Ag, slab model of the (111) surface, about 9 Å thick, with iron in place of the outermost silver
functional: DFT (LDA)
electronic density of states near the Fermi level (within about 0.2 eV): 1.471 states/eV per atom
spin polarisation of the electronic states near the Fermi level: -77.26 %
highest spin moment of any atom: 2.977 μB